DFT results

scandium rhodium silicide ScRhSi (space group P-62m) | DFT-r2SCAN | DOS within ~0.2 eV of E$_{F}$ 0.342 states/eV per atom
copper germanium sulfide (space group Imm2), -1.5% uniaxial strain parallel to [010] | TM | DOS within ~0.2 eV of E$_{F}$ 0.080 states/eV per atom
Mg-Ni-Rh compound Mg$_{4}$NiRh (space group Cmmm), (010) plane strained biaxially by -3%, remaining dimensions unchanged | r2SCAN-L | DOS within ~0.2 eV of E$_{F}$ 0.368 states/eV per atom | strain energy E$_{s}$ 17.00 meV atom⁻¹ | mean biaxial stress (tension positive) -5.614 GPa
Co-Ni compound CoNi$_{2}$ (space group I4/mmm) | DFT-HSE06 | DOS within ~0.2 eV of E$_{F}$ 0.303 states/eV per atom | degree of spin polarisation around E$_{F}$ -37.31 % | largest on-site spin moment 2.067 μ_B
Co3Ga2B2 (space group Cmmm) | DFT-PBEsol | DOS within ~0.2 eV of E$_{F}$ 0.651 states/eV per atom | G$_{H}$ 67.23 GPa | Hill Young's modulus E$_{H}$ 181.6 GPa | Poisson's ratio ν$_{H}$ in the Hill approximation 0.351 | longitudinal wave velocity of the polycrystalline aggregate 5.937 km/s | shear sound speed (polycrystalline) 2.847 km/s
HfTaInAl (space group P4mm) | TM | DOS within ~0.2 eV of E$_{F}$ 0.494 states/eV per atom
Ag$_{4}$ScSr$_{2}$YZn$_{2}$ (space group C222) | DFT-r2SCAN | DOS within ~0.2 eV of E$_{F}$ 0.836 states/eV per atom
Ag-Ir compound AgIr$_{7}$ (space group P4/mmm), under biaxial strain of -1.5% in the (110) plane | optPBE-vdW | DOS within ~0.2 eV of E$_{F}$ 0.942 states/eV per atom | strain energy E$_{s}$ 10.12 meV atom⁻¹ | mean biaxial stress (tension positive) -7.367 GPa
zirconium niobium tungsten nitride ZrNbW$_{2}$N$_{2}$ (space group Amm2) | DFT-r2SCAN | DOS within ~0.2 eV of E$_{F}$ 0.571 states/eV per atom | Drude ħω_p (rms average over x, y and z) 3.902 eV | direction-averaged ρλ 11.95 10⁻¹⁶ Ω m²
tetragonal diplatinum silicide, applied [110]–[001] shear of +5.4% | DFT-HSE06 | DOS within ~0.2 eV of E$_{F}$ 0.204 states/eV per atom | average Fermi velocity 12.45 10⁵ m/s | strain energy E$_{s}$ 9.906 meV atom⁻¹ | shear stress 3.801 GPa
hafnium titanium aluminum boride HfTi$_{2}$AlB (space group P4/mmm) | DFT-PBEsol | DOS within ~0.2 eV of E$_{F}$ 0.581 states/eV per atom | G$_{H}$ 100.5 GPa | Hill Young's modulus E$_{H}$ 241.8 GPa | C11 312.4 GPa | C12 50.73 GPa | C13 39.14 GPa
InPtPd2 (space group P4/mmm) | DFT-r2SCAN | DOS within ~0.2 eV of E$_{F}$ 0.722 states/eV per atom | average Fermi velocity 3.951 10⁵ m/s | Drude ħω_p (rms average over x, y and z) 5.280 eV | basal-plane Drude plasma energy ħω_p 5.042 eV | bare c-axis plasma frequency ω$_{p}$,c 5.726 eV | direction-averaged ρλ 10.32 10⁻¹⁶ Ω m²
Ba-Pd-Cu compound BaPd$_{2}$Cu$_{3}$ (space group P6/mmm) | WC | DOS within ~0.2 eV of E$_{F}$ 0.299 states/eV per atom
Hf-Zn-Ga compound Hf$_{2}$ZnGa$_{3}$ (space group R-3m) | DFT-r2SCAN | DOS within ~0.2 eV of E$_{F}$ 0.366 states/eV per atom | Drude ħω_p (rms average over x, y and z) 3.196 eV | basal-plane Drude plasma energy ħω_p 3.301 eV | bare c-axis plasma frequency ω$_{p}$,c 2.974 eV | direction-averaged ρλ 21.73 10⁻¹⁶ Ω m² | in-plane ρλ product 20.64 10⁻¹⁶ Ω m²
Ti-Mg compound TiMg (space group P4/nmm) | revTPSS | DOS within ~0.2 eV of E$_{F}$ 0.580 states/eV per atom
zirconium niobium gallium carbide ZrNbGaC (space group P-6m2) | HISS | DOS within ~0.2 eV of E$_{F}$ 0.259 states/eV per atom
lanthanum aluminum telluride La$_{2}$AlTe (space group Cmcm), lattice parameters set to La$_{2}$InTe values | DFT-HSE06 | DOS within ~0.2 eV of E$_{F}$ 0.521 states/eV per atom
BaGa2Ge2 (space group I4/mmm) | DFT-HSE06 | DOS within ~0.2 eV of E$_{F}$ 0.266 states/eV per atom | G$_{H}$ 14.24 GPa | Hill Young's modulus E$_{H}$ 38.72 GPa | C11 66.11 GPa | C12 43.09 GPa | C13 37.44 GPa
Ta-Rh-Pd-Ag compound TaRhPdAg (space group Pmmm) | TPSS | DOS within ~0.2 eV of E$_{F}$ 1.085 states/eV per atom | average Fermi velocity 2.722 10⁵ m/s
CSiSn (space group Imm2) | LDA+SOC | DOS within ~0.2 eV of E$_{F}$ 0.206 states/eV per atom
trimanganese silicide (space group Pm-3n), lattice parameters set to Mo$_{3}$Si values | DFT-HSE06 | DOS within ~0.2 eV of E$_{F}$ 0.410 states/eV per atom | degree of spin polarisation around E$_{F}$ -58.09 % | largest on-site spin moment 3.928 μ_B; vs observed: unstrained Mn3Si (D0_3, Fm-3m): ordered moment 1.72 μB (for Mn, 4.2 K, C site)
HfPtPdZn (space group I-4m2) | DFT-HSE06 | DOS within ~0.2 eV of E$_{F}$ 0.170 states/eV per atom | average Fermi velocity 3.356 10⁵ m/s
PdCu2 (space group C2/m), at 8 GPa | DFT (LDA) | DOS within ~0.2 eV of E$_{F}$ 0.321 states/eV per atom
AgGeP2 (space group I-42d) | WC | DOS within ~0.2 eV of E$_{F}$ 0.520 states/eV per atom
Ru-Al compound RuAl$_{3}$ (space group Cmcm), lattice parameters set to NiAl$_{3}$ values | DFT-PBEsol | DOS within ~0.2 eV of E$_{F}$ 0.379 states/eV per atom
Zn2SnPbSb4 (space group I-4), at 3 GPa | DFT (LDA) | DOS within ~0.2 eV of E$_{F}$ 0.067 states/eV per atom
La-Sc-Pt-Zn compound LaScPt$_{2}$Zn (space group I-4m2), under biaxial strain of +3% in the (001) plane | DFT-PBEsol | DOS within ~0.2 eV of E$_{F}$ 0.743 states/eV per atom | strain energy E$_{s}$ 13.34 meV atom⁻¹ | mean biaxial stress (tension positive) 3.381 GPa
MgSc2C2 (space group P-3m1) | revTPSS | DOS within ~0.2 eV of E$_{F}$ 0.056 states/eV per atom
Sr-Cu-Zn compound Sr$_{2}$Cu$_{2}$Zn (space group Immm) | BEEF-vdW | DOS within ~0.2 eV of E$_{F}$ 0.510 states/eV per atom
A15 IrV$_{3}$ (space group Pm-3n), applied [001]–[110] shear of +2.25% | HISS | DOS within ~0.2 eV of E$_{F}$ 0.273 states/eV per atom | strain energy E$_{s}$ 2.583 meV atom⁻¹ | shear stress 2.776 GPa
ZrSnS2Te2 (space group P3m1), -0.75% uniaxial strain along [11-20] | HSE06+D3(BJ) | DOS within ~0.2 eV of E$_{F}$ 0.099 states/eV per atom | strain energy E$_{s}$ 0.301 meV atom⁻¹ | uniaxial stress (tension positive) -0.595 GPa
titanium copper boride TiCuB (space group Cmcm), under biaxial strain of -0.75% in the (001) plane | DFT (LDA) | DOS within ~0.2 eV of E$_{F}$ 0.357 states/eV per atom | strain energy E$_{s}$ 1.520 meV atom⁻¹ | mean biaxial stress (tension positive) -3.183 GPa